With r²SCAN+U, we obtain for Ca3Mo6Na7O25 (#174) a volume per atom of 15.6 Å³ per atom.
Calculations on Nb3S8W (#6) with r²SCAN+rVV10 yield a volume per atom of 19.5 Å³ per atom.